When Bi(Sn) in antiperovskite Sr3SnO (1 out of 7) is calculated with PET-OMat-S (machine-learned potential), the substitution energy is -0.18 eV.